Simulation summary

Crystal	System	Functional	Remark	Result
(101) face of alpha-cristobalite SiO2 carrying 4.9 hydroxyls per square nanometre as single silanols	C atom (in C3MnO3; bonded to O and Mn; one of 3 alike) of the adsorbed product of the step O-H* + Mn(MeCp)(CO)3 → O-Mn(CO)3* + MeCpH, surface coverage 0.61 nm⁻²	r²SCAN ΔSCF on r²SCAN+rVV10 geometries	not checked against measurements; the product may have lower forms	initial-state part of the C 1s shift (relative to C bonded to O and Mn in gaseous Mn(MeCp)(CO)3) 0.68 eV
bare W(110)	C atom (in C4H10AlO; bonded to 3 H and Al) of the adsorbed product of the step AlMe2(OiPr) → AlMe(OiPr)* + Me*, coverage 0.88 per nm²	r²SCAN ΔSCF on r²SCAN+rVV10 geometries	not checked against measurements; the product may have lower forms	initial-state part of the C 1s shift (relative to C bonded to 3 H and Al in gaseous AlMe2(OiPr), after adding the adsorbate-free surface's work function) 0.93 eV
corundum (Al2O3)	Ca_Al-C_Al complex, charge 0, atom: C with 3 O at 1.25 to 1.33 Å and 1 Ca at 2.99 Å, part of the defect	r²SCAN ΔSCF	such values missed their lab check	C 1s initial-state CLS vs. C_Al (q = +1) -0.57 eV
bare monoclinic HfO2(001)	C atom (in C4F4; bonded to 2 C, and to Hf of the surface) of reacted hexafluorobutadiene (split into C4F4 (on Hf and O) and 2 × F (on Hf)), coverage 0.95 per nm²	r²SCAN ΔSCF on r²SCAN+rVV10 geometries	not checked against measurements; the surface is metastable, as it has a lower form; other products may be lower	initial-state part of the C 1s shift (relative to C bonded to 2 C and F in gaseous C4F6) -1.93 eV
SiO2 on (1-100) 4H-SiC	C atom (bonded to 1 C at 1.46 Å and 3 Si at 1.89 to 1.91 Å; bonded to the added C; 0.3 Å into the 4H-SiC from the interface) at interstitial C (charge -1; spin moment 1 μB; 1.1 Å into the amorphous SiO2 from the interface) in a stack	PBEsol ΔSCF on HSE06 geometries	atoms' shifts narrowly missed their lab check; one small model of the interface; includes a wider rearrangement of the stack; atoms move off their sites	initial-state term of ΔEB(C 1s) relative to the same atom in the defect-free model -1.18 eV; core-hole screening contribution to the C 1s shift with respect to the same atom in the absence of the defect 0.04 eV
clean (0001) surface of cobalt	C atom (bonded to 3 H and Al) of intact adsorbed AlMe2Cl, surface coverage 1.19 nm⁻²	r²SCAN ΔSCF on r²SCAN+rVV10 geometries	not checked against measurements; partly dissociated, with a bond stretched by over 18%; at best metastable, as a reacted form is lower	initial-state part of the C 1s shift (relative to C bonded to 3 H and Al in gaseous AlMe2Cl, after adding the adsorbate-free surface's work function) 0.55 eV
clean NiSi(010) surface (indexed in Pnma with b as the shortest axis)	C atom (bonded to 3 H and C; one of 3 alike) of intact adsorbed tBuOH, surface coverage 0.89 nm⁻²	r²SCAN ΔSCF on r²SCAN+rVV10 geometries	not checked against measurements; the thin slab distorts; the surface is metastable, as it has a lower form	initial-state part of the C 1s shift (relative to C bonded to 3 H and C in gaseous tBuOH, after adding the adsorbate-free surface's work function) 1.51 eV